Computed values

The (010) surface of orthorhombic YPtAg (#63) (film 19.0 angstroms in thickness) was studied in GGA-PBEsol, where its mean density of states in a window of roughly ±0.2 eV centred on E_F equals 0.445 states/eV per atom.
The (110) surface of HfPd2Au (P4/mmm) (4.8 Å film) was studied in r2SCAN+SOC (remark: doubtful), where its mean density of states in a window of roughly ±0.2 eV centred on E_F equals 0.462 states/eV per atom.
Within r2SCAN+SOC, the (010) surface of ZrMoGe (Pnma) (5.3 Å film) is found to have a mean density of states in a window of roughly ±0.2 eV centred on E_F of 0.890 states/eV per atom.
Within GGA-PBEsol, the (110) surface of UAu2Al2 (Cmme) (4.3 Å film) (remark: not the ground state) is found to have a mean density of states in a window of roughly ±0.2 eV centred on E_F of 1.912 states/eV per atom and a near-E_F spin polarization of 58.18 %.